First-principles data

r2SCAN ΔSCF gives N on O's site next to Ta on Hf's site in HfZrO4 in Pc (polar orthorhombic phase, Hf and Zr in alternate (001) planes, charge 0, on the O site with 2 Hf at 2.13 to 2.25 Å and 2 Zr at 2.13 to 2.26 Å, atom: Zr with 6 O at 2.05 to 2.28 Å and 1 N at 2.12 Å, 2.1 Å from the defect) (remark: such values missed their lab check, which had only other elements) a core-level Zr 3d binding-energy shift (relative to the perfect crystal) of -0.40 eV, an initial-state part of the Zr 3d shift (relative to the perfect crystal) of -0.28 eV and a final-state (screening) part of the Zr 3d shift (relative to the perfect crystal) of -0.12 eV. PBEsol ΔSCF on HSE06 geometries predicts that a Zr atom (bonded to 6 O at 2.10 to 2.22 Å; 2.2 Å from the defect's centre; 2.6 Å into the amorphous ZrO2 from the interface) at an O vacancy (charge 0; 1.9 Å into the amorphous ZrO2 from the interface) in a stack of amorphous ZrO2 on amorphous Al2O3 (remark: atoms' shifts narrowly missed their lab check; one small model of the interface) has a core-level Zr 3d binding-energy shift (relative to the mean line inside the amorphous ZrO2 without the defect) of -0.76 eV, an initial-state part of the Zr 3d shift (relative to the mean line inside the amorphous ZrO2 without the defect) of -0.27 eV and a final-state (screening) part of the Zr 3d shift (relative to the mean line inside the amorphous ZrO2 without the defect) of -0.49 eV. r2SCAN ΔSCF on HSE06 geometries gives a Zr atom (bonded to 6 O at 2.03 to 2.29 Å and 1 H at 2.15 Å; bonded to the added H; 1.1 Å into the orthorhombic Hf0.5Zr0.5O2 from the interface) at interstitial H (charge -1; 0.4 Å into the amorphous SiO2 from the interface) in a stack of orthorhombic Hf$_{0.5}$Zr$_{0.5}$O$_2$(100) film on an amorphous SiO$_2$ substrate (remark: atoms' shifts narrowly missed their lab check; one small model of the interface; the alloy is an ordered stand-in) a core-level Zr 3d binding-energy shift (relative to the same atom without the defect) of -0.41 eV. r2SCAN ΔSCF predicts that Zr on Sc's site next to interstitial H in cubic Sc2O3 in Ia-3 (charge 0, on the Sc site with 6 O at 2.08 to 2.16 Å, atom: Zr with 1 H at 2.03 Å and 6 O at 2.07 to 2.22 Å, part of the defect) (remark: such values missed their lab check, which had only other elements) has a core-level Zr 3d binding-energy shift (relative to Zr on Sc's site at charge +1) of -0.43 eV, an initial-state part of the Zr 3d shift (relative to Zr on Sc's site at charge +1) of -0.29 eV and a final-state (screening) part of the Zr 3d shift (relative to Zr on Sc's site at charge +1) of -0.14 eV. r2SCAN ΔSCF gives a complex of zirconium substituting for yttrium and zirconium substituting for yttrium in bixbyite O$_3$Y$_2$ (charge 0, on the Y site with 6 O at 2.25 to 2.33 Å, atom: Zr with 6 O at 2.10 to 2.72 Å, part of the defect) (remark: such values missed their lab check, which had only other elements) a core-level Zr 3d binding-energy shift (relative to Zr on Y's site at charge +1) of -1.54 eV, an initial-state part of the Zr 3d shift (relative to Zr on Y's site at charge +1) of -0.82 eV and a final-state (screening) part of the Zr 3d shift (relative to Zr on Y's site at charge +1) of -0.72 eV. r2SCAN ΔSCF predicts that a complex of lanthanum substituting for zirconium and an oxygen vacancy defect in monoclinic O$_2$Zr in No. 14 (charge +1, on the O site with 3 Zr at 2.05 to 2.16 Å, atom: Zr with 6 O at 2.04 to 2.16 Å, 2.3 Å from the defect) (remark: such values missed their lab check, which had only other elements) has a core-level Zr 3d binding-energy shift (relative to the perfect crystal) of 0.36 eV, an initial-state part of the Zr 3d shift (relative to the perfect crystal) of 0.34 eV and a final-state (screening) part of the Zr 3d shift (relative to the perfect crystal) of 0.02 eV. PBEsol ΔSCF on r2SCAN geometries gives a complex of zirconium substituting for hafnium and copper in an interstitial position in baddeleyite-type HfO$_2$ (charge +1, atom: Zr with 7 O at 2.00 to 2.37 Å and 1 Cu at 2.70 Å, part of the defect) (remark: such values missed their lab check, which had only other elements) a core-level Zr 3d binding-energy shift (relative to Zr on Hf's site at charge 0) of 0.14 eV. PBEsol ΔSCF on r2SCAN geometries predicts that Zr on Al's site next to interstitial H in wurtzite AlN in P63mc (charge 0, atom: Zr with 1 H at 1.86 Å and 5 N at 2.05 to 2.92 Å, part of the defect) (remark: such values missed their lab check, which had only other elements) has a core-level Zr 3d binding-energy shift (relative to Zr on Al's site at charge +1) of -0.85 eV.